Simulation summary

| compound | symmetry | system | functional | remark | result |
|---|---|---|---|---|---|
| diamond-cubic germanium | - | Zn at an interstitial site, μ$_{tot}$(q = +2) = 0 μB, μ$_{tot}$(q = +1) = 1 μB | DD-r²SCAN | such values missed their lab check | vertical emission energy if radiative (electron capture at charge +2) 0.69 eV |
| EI fragmentation Si(NH$_2$)$_4$ + e⁻ → [NH$_2$]⁺ + Si(NH$_2$)$_3$ + 2e⁻ (gas phase) | - | - | ωB97M-V//ωB97X-D3(BJ) | not checked against measurements | thermochemical threshold energy at 0 K 16.03 eV |
| wurtzite GaN | P63mc | Si on Ga's site next to a vacancy of Ga, charge 0, spin 1, about C1 symmetry, nucleus: Ga with 4 N at 1.93 to 1.95 Å, 1.93 Å from the atom with the most spin | DD-PBE0 on HSE06 geometries | the ground state is unsure; the isotropic part lacks core polarization | isotropic ⁶⁹Ga hyperfine coupling a -46.1 MHz; axial ⁶⁹Ga hyperfine coupling b (A∥ = a + 2b) 1.77 MHz |
| gas-phase dissociative ionization e⁻ + GeMe3(NSi2H6) → GeMe2(NSi2H6)⁺ + CH3 + 2 e⁻ | - | - | r²SCAN-D4//ωB97X-D3(BJ) | not checked against measurements | thermochemical threshold energy at 0 K 9.32 eV |
| gas-phase reaction BCl2(dmae) → BCl2 + dmae | - | dmae: 2-dimethylaminoethoxo | ωB97M(2)//PBE0-D3(BJ) | not checked against measurements | bond dissociation enthalpy at 298 K 631.8 kJ/mol |
| gas-phase reaction AlMe2(O2CH) → AlMe2 + O2CH | - | - | ωB97M(2)//PBE0-D3(BJ) | not checked against measurements | bond dissociation enthalpy at 298 K 588.8 kJ/mol |
| single Mo atom on freestanding graphene containing a C monovacancy at 6% biaxial tension | - | - | rev-vdW-DF2 on r²SCAN+rVV10 geometries | the same calculation in r2SCAN+rVV10 missed its lab check | binding energy (at its deepest site, against the free atom, positive if bound) 8.97 eV; energy relative to the free atom (at the transition state for passing through) -7.15 eV; energy relative to an adatom on the pristine sheet (at its deepest site) -7.53 eV; energy relative to an adatom on the pristine sheet (at the transition state for passing through) -5.70 eV |
| cubic diamond (carbon) | - | Li on a lattice site, global-minimum configuration found for each charge state | DFT-HSE06 | the spin is unsure | change in formation energy at a hydrostatic volume change of -1.5% (charge 0) 250 meV; change in formation energy at a hydrostatic volume change of +1.5% (charge 0) -251 meV; change in formation energy at -2% biaxial strain in the (001) plane in the most favourable orientation (charge 0) 525 meV; change in formation energy at +2% biaxial strain in the (001) plane in the most favourable orientation (charge 0) -635 meV; change in formation energy at -1% strain under uniaxial stress along [110] in the most favourable orientation (charge 0) 104 meV; change in formation energy at +1% strain under uniaxial stress along [110] in the most favourable orientation (charge 0) -180 meV |
| amorphous Al2O3 with 7.2 F per nm² | - | ligand transfer F* + AlCl(CH3)2 → CH3* + AlFCl(CH3), which hands CH3 to a top Al atom (originally bonded to 2 O and 2 F), 1.11 nm² cell | r²SCAN+rVV10 | one patch of a glass that a learned potential made; the surface is metastable, as it has a lower form | zero-point correction to the activation barrier (from the adsorbed state) -0.01 eV; zero-point correction to the transition-state energy (relative to the separated reactants) 0.04 eV; zero-point correction to the adsorption energy before reaction 0.05 eV; zero-point correction to the reaction energy (from the separated reactants to the separated products) 0.01 eV |
| low-density amorphous InGaZnO$_4$ (5.24 g/cm³) | - | Zn atom (bonded to 4 O at 1.88 to 1.98 Å), defect-free, melt-quenched sample 4 | r²SCAN with semicore states | such values missed their lab check; a learned potential made the glass | quadrupole coupling C_Q of ⁶⁷Zn 18.8 MHz |
| freestanding (001)-oriented Hf$_{0.5}$Zr$_{0.5}$O$_2$ thin film 7 cation layers thick, cut from the ferroelectric orthorhombic Pca2_1 phase | - | polar c axis, alternating Hf/Zr layers, bare surfaces named for the polarization before relaxation | one-shot HSE06 on r²SCAN+rVV10 orbitals and geometries | not checked against measurements; the film left that phase as it relaxed, and what it became depends on the search; the k-mesh can miss a band edge | ionisation energy (polarization's positive face) 8.21 eV; ionisation energy (polarization's negative face) 8.12 eV; electron affinity (polarization's positive face) 2.87 eV; electron affinity (polarization's negative face) 2.77 eV; theoretical band gap (counting any surface states) 5.35 eV |
| orthorhombic Pca2_1 Hf$_{0.5}$Zr$_{0.5}$O$_2$ with Al and Ce on 12.5% and 6.25% of the cation sites and compensating V_O on 3.12% of the O sites | - | σ = 0, Hf$_{13}$Zr$_{13}$Al$_4$Ce$_2$O$_{62}$ SQS (one configuration), homogeneous P reversal through Pbcm, O anions traversing the metal planes | HSE06 on r²SCAN+rVV10 geometries | not checked against measurements | switching barrier 195.4 meV per formula unit |
| clean (0001) surface of ruthenium | - | reaction Ru(EtCp)(dmpd) → C14H19Ru* + H* (by C-H scission; Ru(EtCp)(dmpd) = (2,4-dimethylpentadienyl)(ethylcyclopentadienyl)ruthenium) at a full inhibitor layer of butanethiol (bound by BuSH → C4H9S* + ½ H2; 5.7 per nm²), less one molecule per cell,, surface cell area 1.57 nm², p = 10 Pa | transition-state theory on rev-vdW-DF2//r²SCAN+rVV10 | not checked against measurements; a higher saddle may lie on the way; with estimated vibrations | Arrhenius activation energy of the reaction from the adsorbed state (250 °C) 2.52 eV; log10 of the rate constant of the reaction from the adsorbed state in s⁻¹ (250 °C) -10.3; log10 of the reverse rate constant in s⁻¹ (250 °C) 10.0; log10 of the reaction probability per collision (250 °C) -25.0 |
| In-Ga-Zn oxide (amorphous, 1:1:4 metal atomic ratio) | - | O atom (bonded to 1 In and 3 Zn; 3.54 Å from the defect) at interstitial H (charge -1; as a hydroxyl; nearest metals Zn at 2.4 Å, Zn at 2.6 Å, Zn at 2.6 Å, Ga at 2.7 Å and In at 2.7 Å) | DFT-r2SCAN | not checked against measurements; a learned potential made the glass; the structure isn't a minimum in HSE06; it may ionize in a larger cell; metals trap two of the electrons, and in HSE06 such forms are almost never as stable as charge +1; without the cell's charged background, about 0.2 eV higher per unit of positive charge; with the core hole its sign may differ | initial-state O 1s binding-energy shift (relative to its element's mean in the defect-free film) -0.51 eV; initial-state O 1s binding-energy shift (relative to the same atom without the defect) -0.56 eV |
| bare monoclinic HfO2(-111) | - | N atom (in C3H8N; bonded to 2 C, and to Hf of the surface) of the adsorbed product of the step Hf(NEtMe)4 → Hf(NEtMe)3* + NEtMe*, coverage 0.76 per nm² | HSE06 ΔSCF on r²SCAN+rVV10 geometries | not checked against measurements; the product may have lower forms | core-level N 1s binding-energy shift (relative to N bonded to 2 C and Hf in gaseous Hf(NEtMe)4) -0.88 eV |
| reactant complex of the gas-phase reaction Hf(CH3O)3Cp + Si(OH)(CH3)(OSiH3)2 → Hf(OSi(CH3)(OSiH3)2)(CH3O)2Cp + CH3OH | - | singlet; second reactant: a molecular model of a silanol beside a methyl; surface modeled: a low-k organosilicate | ωB97X-D3(BJ) | - | entropy at 298 K and 1 bar relative to the separated reactants -257.5 J/(mol K); total Hirshfeld charge on the first reactant's atoms -0.03 e |